First-principles data

When HfPdCuIn in F4̄3m is calculated with MS1, the density of states within about 0.2 eV of the Fermi level is 0.368 states/eV per atom and the mean Fermi velocity is 5.398 10⁵ m/s.
We ran LDA on LaYRu₂Co₂B₄ in C222 (-0.75% strain applied along the [100] axis) and found that its density of states within about 0.2 eV of the Fermi level is 0.292 states/eV per atom.
When FeCo4Zn3 in P4/mmm is calculated with HSE12s, the density of states within about 0.2 eV of the Fermi level is 0.249 states/eV per atom, the spin polarisation near the Fermi level is -22.49 % and the largest spin moment on one atom is 3.603 μB.
When AlZr₃ in P6̄m2 (fixed MgZr₃ cell) is calculated with PBEsol, the density of states within about 0.2 eV of the Fermi level is 1.340 states/eV per atom, the mean Fermi velocity is 2.410 10⁵ m/s, the Drude plasma energy (mean over directions) is 3.704 eV, the Drude plasma energy (in the basal plane) is 3.697 eV, the Drude plasma energy (along c) is 3.719 eV and the resistivity times mean free path, ρλ (mean over directions) is 11.33 10⁻¹⁶ Ω m².
When Co₂AlGe₂ in P3̄m1 ((0001) biaxial strain, ε = -1%) is calculated with HSE06, the density of states within about 0.2 eV of the Fermi level is 0.249 states/eV per atom, the energy relative to the unstrained cell is 1.846 meV/atom and the mean in-plane stress, positive in tension is -2.529 GPa.
When Ni₃In₂Se₂ in R3̄m (pressurized to 16 GPa) is calculated with PBEsol, the density of states within about 0.2 eV of the Fermi level is 0.445 states/eV per atom.
We ran r2SCAN on SrIrO₃ in Imma and found that its density of states within about 0.2 eV of the Fermi level is 0.733 states/eV per atom.
When Pd₂In₃ in P3̄m1 (-2% strain applied along the [112̄0] axis) is calculated with HISS, the density of states within about 0.2 eV of the Fermi level is 0.221 states/eV per atom and the uniaxial stress, positive in tension is -2.336 GPa.
We ran HSE06 on MoWGe4 in Cmmm (at 6 GPa) and found that its density of states within about 0.2 eV of the Fermi level is 0.074 states/eV per atom.
When Ti4HfC4 in I4/m is calculated with SCAN, the density of states within about 0.2 eV of the Fermi level is 0.264 states/eV per atom.
We ran PBEsol on Ti4CuInC2 in P-6m2 and found that its density of states within about 0.2 eV of the Fermi level is 0.764 states/eV per atom.
When TiRhAg in C2/c is calculated with vdW-DF-C09, the density of states within about 0.2 eV of the Fermi level is 0.518 states/eV per atom.
When Zr₂CN in I4₁/amd is calculated with HISS, the density of states within about 0.2 eV of the Fermi level is 0.184 states/eV per atom.
We ran r²SCAN+rVV10 on SrNiRuGe₂ in I4̄m2 ((001) biaxial strain, ε = -1.5%) and found that its density of states within about 0.2 eV of the Fermi level is 0.299 states/eV per atom, its energy relative to the unstrained cell is 4.436 meV/atom and its mean in-plane stress, positive in tension is -2.680 GPa.
When BaLaAu₂Sn₂ in P3̄m1 is calculated with TPSS, the density of states within about 0.2 eV of the Fermi level is 0.442 states/eV per atom.
We ran revTPSS on ScZr₃Al₂ in P4̄m2 and found that its density of states within about 0.2 eV of the Fermi level is 0.821 states/eV per atom.